Calculated properties

compound, case, theory, remark, result
Pd_3 on clean NiAl(110), lowest flat-lying form, r2SCAN+rVV10, -, shortest Pd-Pd internuclear distance in the cluster 2.81 Å; distance to the nearest surface Al atom 2.40 Å; Σq_Bader over the cluster atoms -2.58 e; cluster net spin magnetic moment from Hirshfeld analysis 0.0 μ_B; adhesion energy relative to the free cluster frozen in its supported geometry (positive = bound) 10.68 eV
hexagonal La₂O₃, "O-site C, net spin 0 μB at charge +6 and 1 μB at charge +5, in a metastable form at charge +6", DFT-r2SCAN, one charge is never the lowest (negative U); an unsure charge correction; this method missed its lab check, transition level (6+/5+) above E_v 2.03 eV; transition level (6+/5+) below E_c 2.20 eV
surface reaction CH₃OH_ads → CH₂OH_ads + H_ads on Ir(211) with 1.8 × 10¹⁴ cm⁻² of preadsorbed CH₂CHCH₂, 1.09 nm² cell, rev-vdW-DF2, not checked against measurements, "reaction energy E_rxn, non-interacting separate adsorbates -0.78 eV"
reaction Rh(CH2CHCHCH2)(Cp)* → Rh(cyclo[CCHCHCHCH])(CH2CHCHCH2)* + H* on Rh(211), -, harmonic transition-state theory on r2SCAN+rVV10//rev-vdW-DF2, "the same calculation in rev-vdW-DF2 missed its lab check on barriers; an adsorbate's ring lies on the surface, and has nearly left its metal; the slab's lower magnetic state isn't used", "log10 of the reverse rate coefficient in s⁻¹ per surface site at 300 °C, for unit coverages of the reacting species -0.7"